At the PBEsol level, BaLu2As2 (I4/mmm) (on the lattice of BaSc2As2) shows a density of states within about 0.2 eV of the Fermi level of 0.858 states/eV per atom, a Drude plasma energy (mean over directions) of 3.355 eV, a Drude plasma energy (in the basal plane) of 2.920 eV, a Drude plasma energy (along c) of 4.089 eV, a resistivity times mean free path, ρλ (mean over directions) of 16.68 10⁻¹⁶ Ω m² and a resistivity times mean free path, ρλ (in the basal plane) of 19.22 10⁻¹⁶ Ω m².

At the RPA@r²SCAN level, ScTe (P-6m2) shows an energy relative to the NiAs type structure of 54.90 meV/atom.

At the PBEsol+D3(BJ) level, CaAl2Te4 (I422) shows a hole mass (harmonic mean over directions) of 0.258 m_e.

At the PBEsol level, GaAl2N3 (P-3m1) (at 8 GPa) shows a volume of 8.4 Å³ per atom.

At the vdW-DF level, Sc2TeS (R3m) shows a volume of 22.4 Å³ per atom.

At the r²SCAN level, CaHN (Pnma) (on the lattice of SrHN) shows a static dielectric constant of 52.0.

At the r²SCAN level, Sr2Cd4AlInSi2 (C2) (at 0.5 GPa) (remark: without LO-TO splitting) shows a highest zone-center phonon of 315 cm⁻¹.

At the MACE-MPA-0 (machine-learned potential) level, V3Nb3Pt2 (Pmm2) shows a lowest optical phonon at the zone centre (negative if imaginary) of 68.64 cm⁻¹.